compound	system	theory	remark	energy barrier measured from the isolated adsorbed reactants [eV]
reaction BH₃* + Cl* → BH₂* + HCl* on the Ir(111) surface	-	RPBE//rev-vdW-DF2	only an estimate, as no saddle converged; the top lies below the separated reactants or products	0.92
the reaction HCl* + O* → OH* + Cl* on Si-terminated IrSi(011) (axes b < a < c)	-	r2SCAN+rVV10//rev-vdW-DF2	the same calculation in rev-vdW-DF2 missed its lab check	0.11
reaction CH₃C(O)CHCHCHCHCH* + O* → CH₂C(O)CHCHCHCHCH* + OH* on the Mo(110) surface	-	rev-vdW-DF2	this method missed its lab check; the barrier may be too low, as DFT didn't follow the whole path	1.38
the reaction cyclo[C(CHCH2)CCHCHCH]* + O* → cyclo[C(CHCH2)CCCHCH]* + OH* on Ru(10-15)	-	r2SCAN+rVV10//rev-vdW-DF2	the same calculation in rev-vdW-DF2 missed its lab check; the barrier may be too low, as DFT didn't follow the whole path	1.77
surface step RuH* + H* → Ru* + H₂* over Al-terminated RuAl(100)	-	optB88-vdW//rev-vdW-DF2	the same calculation in rev-vdW-DF2 missed its lab check; the saddle is only one stage's, and another may be higher; DFT didn't follow the whole path; the top lies below the separated reactants or products	0.12
elementary step Al(C₂H₅)₂* + TiI₄* → Al(C₂H₅)₂I* + TiI₃* on Al-terminated Al₃Ti(110)	-	rev-vdW-DF2	this method missed its lab check; the saddle is only one stage's, and another may be higher; DFT didn't follow the whole path	0.21
reaction of adsorbed AlH₃Br with adsorbed TiBr₃ to give adsorbed TiHBr₃ and adsorbed AlH₂Br on Al-terminated γ-TiAl(110)	-	optB88-vdW//rev-vdW-DF2	the same calculation in rev-vdW-DF2 missed its lab check; a bond is so stretched that an adsorbate may be little more than its pieces; further bonds break past the saddle	0.13
reaction Ni(Cp)* + O* → Ni* + cyclo[CH(O)CHCHCHCH]* on Ni(111)	-	optB88-vdW//rev-vdW-DF2	the same calculation in rev-vdW-DF2 missed its lab check; the path may rise further; only an estimate, as no saddle converged	1.60
the reaction H2* + F* → HF* + H* on Si-terminated tetragonal MoSi2(112)	-	r2SCAN+rVV10//rev-vdW-DF2	the same calculation in rev-vdW-DF2 missed its lab check	1.72
the reaction CH3* + O* → CH2* + OH* on Rh(111)	-	r2SCAN+rVV10//rev-vdW-DF2	the same calculation in rev-vdW-DF2 missed its lab check; the slab's lower magnetic state isn't used	1.38
reaction of adsorbed Si₃H₈ with adsorbed Cl to form adsorbed SiH₃SiH₂SiH₂ and HCl on the Si-terminated (210) surface of TiSi (lattice constants b < c < a)	-	rev-vdW-DF2	this method missed its lab check; an adsorbate has partly split; a lower path, on which other bonds change too, may exist	1.50
reaction N2H4* + CH3O* → CH3OH* + NH2NH* on N-terminated ε-TaN(10-11)	-	RPBE//rev-vdW-DF2	-	1.02
reaction of adsorbed NiCl₂ with adsorbed H to form adsorbed NiCl and adsorbed HCl on the Si-terminated (111) facet of NiSi₂	-	optB88-vdW//rev-vdW-DF2	the same calculation in rev-vdW-DF2 missed its lab check	1.64
the reaction Sc(MeCp)* + H* → Sc* + MeCpH* on Al/Sc-terminated Al3Sc(111)	MeCpH: 1-methylcyclopentadiene	optB88-vdW//rev-vdW-DF2	the same calculation in rev-vdW-DF2 missed its lab check; only an estimate, as no saddle converged	2.67
elementary step IrCl(CO)₃* + H* → Ir(CO)₃* + HCl* on Al/Ir-terminated IrAl(110)	-	optB88-vdW//rev-vdW-DF2	the same calculation in rev-vdW-DF2 missed its lab check; an earlier saddle may be higher	0.89
reaction CH₃CH(CH)NC(CH₃)NCH(CH₂)CH₃* + O* → CH₃CH(CH)NC(CH₃)NCH(CH)CH₃* + OH* on the Co(0001) surface	-	rev-vdW-DF2	this method missed its lab check; the barrier may be far too high, as the path may not begin at the reactant's lowest pose	1.30
reaction Cu(hfac)(cod)* + O* → Cu(CF3C(O)CC(CF3)O)(cod)* + OH* on Cu(111)	cod: 1,5-cyclooctadiene, hfac: hexafluoroacetylacetonate	r2SCAN+rVV10//rev-vdW-DF2	the same calculation in rev-vdW-DF2 missed its lab check; the barrier may be too low, as DFT didn't follow the whole path	0.33
the reaction Nb(CH3)* + H* → Nb* + CH4* on Si-terminated NbSi2(10-12)	-	RPBE//rev-vdW-DF2	the surface itself rearranges; the saddle is only one stage's, and another may be higher; DFT didn't follow the whole path	1.04
Langmuir–Hinshelwood step Si₃H₈* + Cl* → SiH₃SiH₂SiH₂* + HCl* on the Si termination of RhSi(011) (structure type MnP, lattice constants b < a < c)	-	r2SCAN+rVV10//rev-vdW-DF2	the same calculation in rev-vdW-DF2 missed its lab check; only an estimate, as no saddle converged	1.37
elementary step AlH(CH₃)₂Br* + TaBr₄* → Al(CH₃)₂Br* + TaHBr₄* on Al-terminated Al₃Ta(110)	-	RPBE//rev-vdW-DF2	close to its periodic image, so may depend on the cell's size; the barrier may be too low, as DFT didn't follow the whole path; a much lower path may exist	2.73
surface reaction RuF₅(ads) + SiI₃(ads) → RuF₄(ads) + SiFI₃(ads) on the Ru/Si-terminated (110) surface of CsCl-type RuSi	-	rev-vdW-DF2	this method missed its lab check; only an estimate, as no saddle converged; further bonds break past the saddle	0.51
reaction of adsorbed NH₂ with adsorbed O to form adsorbed NH and adsorbed OH on the Si-terminated (111) facet of CoSi₂	-	r2SCAN+rVV10//rev-vdW-DF2	the same calculation in rev-vdW-DF2 missed its lab check; a lower minimum lies just before the saddle; the top lies below the separated reactants or products	0.47
the reaction Rh(Me-amd)* + H* → Rh* + HMe-amd* on Al/Rh-terminated RhAl(110)	HMe-amd: N,N'-dimethylacetamidine, Me-amd: N,N'-dimethylacetamidinate	r2SCAN+rVV10//rev-vdW-DF2	the same calculation in rev-vdW-DF2 missed its lab check; the saddle is only one stage's, and another may be higher; a lower path, on which other bonds change too, may exist; DFT didn't follow the whole path	1.49
reaction Mo((CH3)3CN)2(N(CH3)2)(NH)* + H* → Mo((CH3)3CN)2(NH)* + HN(CH3)2* on Mo/N-terminated β-Mo2N(001)	-	RPBE//rev-vdW-DF2	the program warned about an electronic state; the saddle is only one stage's, and another may be higher; DFT didn't follow the whole path	1.59
Ni(CH₂CHCH₂)* + H* → Ni* + CH₃CHCH₂* over the Al/Ni-terminated NiAl (110) surface	-	r2SCAN+rVV10//rev-vdW-DF2	the same calculation in rev-vdW-DF2 missed its lab check; the saddle is only one stage's, and another may be higher; DFT didn't follow the whole path	1.24